- Al2SnTe (aluminum tin telluride) (I-42d), temperature: 300: Boltzmann equation in PET-MAD, on a structure that the potential relaxed and DFT didn't fractional contribution of the wave-like channel to κph at room temperature from the BTE using a machine-learning potential (MLP) 0.53 %, 4-phonon scattering normalised by total scattering for heat-transporting modes at room temperature (phonon Boltzmann equation, MLFF) 11.3 %, cutoff MFP giving half of the total lattice thermal conductivity at room temperature by the BTE with a machine-learned force field 170.3 nm, lattice thermal conductivity κa at room temperature (Boltzmann transport, ML potential) 19.29 W/m-K, lattice contribution to the thermal conductivity along b at room temperature (Boltzmann transport, ML interatomic potential) 19.29 W/m-K, κL,c(300 K) from MLIP + phonon BTE 17.71 W/m-K